DFT results

## monoclinic Au1 Co1 Hf2 (No. 11), (010) surface plane, 8.3 Å film
rMS-RPBEl results
remark: doubtful: it includes the strain energy of another functional's geometry
surface energy: 1.97 J/m2

## KCaBrI2 (P21/m), (010) surface, 6.9 Å film
PET-OMAD-S+D3(BJ) (machine-learned potential) results
surface energy: 0.40 J/m2

## Cs3F2Cl (P-3m1), (10-10) surface, 15.2 Å film
DFT-PBEsol results
surface energy: 0.31 J/m2

## orthorhombic Pb2 S3 Sn1 (No. 71), (100) surface plane, 6.2 Å film
DFT (LDA) results
surface energy: 0.75 J/m2

## tetragonal Co1 Hf5 Ru4 (No. 123), (101) surface plane, 9.4 Å film
DFT-r2SCAN results
surface energy: 2.77 J/m2

## orthorhombic Ni3 Si4 Ti2 (No. 64), (110) surface plane, 7.0 Å film
r2SCAN+rVV10 results
surface energy: 2.20 J/m2

## trigonal Pt2 Ru1 Sc3 (No. 164), (10-10) surface plane, 11.8 Å film
DFT-HSE06 results
remark: doubtful: it includes the strain energy of another functional's geometry
surface energy: 1.70 J/m2

## Cu2HgSnS4 (Pmn21), (010) surface, 13.4 Å film
SevenNet-0 (machine-learned potential) results
surface energy: 0.39 J/m2

## cubic Fe1 Ge1 Ru1 Ti1 (No. 216), (110) surface plane, 6.2 Å film
PET-OMat-S (machine-learned potential) results
surface energy: 2.16 J/m2

## trigonal P2 Sr3 (No. 164), (10-10) surface plane, 13.2 Å film
DFT-r2SCAN results
surface energy: 1.18 J/m2

## CaAuGa (C2/m), (001) surface, 10.7 Å film
SCAN+rVV10 results
remark: doubtful: it includes the strain energy of another functional's geometry
surface energy: 0.76 J/m2

## tetragonal B2 Co2 Sm1 (No. 139), (101) surface plane, 6.6 Å film
PET-OMat-S (machine-learned potential) results
surface energy: 2.19 J/m2

## monoclinic Co3 Ru2 (No. 12), (100) surface plane, 10.9 Å film
DFT (LDA) results
remark: doubtful: it includes the strain energy of another functional's geometry
surface energy: 3.45 J/m2

## orthorhombic Ag1 Ni2 Sn1 (No. 40), (100) surface plane, 8.8 Å film
DFT (LDA) results
remark: doubtful: it includes the strain energy of another functional's geometry
surface energy: 1.33 J/m2

## hexagonal Ca1 Y3 (No. 187), (11-20) surface plane, 7.2 Å film
DFT (LDA) results
remark: doubtful: it includes the strain energy of another functional's geometry
surface energy: 1.14 J/m2

## orthorhombic Bi1 Mg6 Sn5 (No. 71), (001) surface plane, 21.7 Å film
PET-OMat-S (machine-learned potential) results
surface energy: 0.43 J/m2

## orthorhombic Cd5 S1 Te4 (No. 44), (100) surface plane, 4.5 Å film
MACE-MPA-0 (machine-learned potential) results
surface energy: 0.15 J/m2

## Sc3NiCu2 (Cmmm), (010) surface, 13.4 Å film
DFT-r2SCAN results
surface energy: 1.39 J/m2

## orthorhombic Co1 P1 Te1 (No. 29), (100) surface plane, 11.6 Å film
DFT-PBEsol results
surface energy: 1.01 J/m2

## tetragonal Al3 Nb5 (No. 140), (101) surface plane, 11.3 Å film
DFT-r2SCAN results
surface energy: 2.28 J/m2

## trigonal Cu2 Mg1 Pd3 (No. 164), (10-10) surface plane, 3.7 Å film
PET-MAD-S 1.6 (machine-learned potential) results
surface energy: 1.75 J/m2

## orthorhombic Al2 Ga1 Ru3 (No. 65), (010) surface plane, 6.3 Å film
r2SCAN+SOC results
surface energy: 2.45 J/m2

## WAg (Cmme), (010) surface, 8.9 Å film
DFT-HSE06 results
remark: doubtful: it includes the strain energy of another functional's geometry
surface energy: 1.82 J/m2

## rhombohedral Al2 Mo3 W3 (No. 155), (10-10) surface plane, 6.0 Å film
DFT-PBEsol results
surface energy: 3.25 J/m2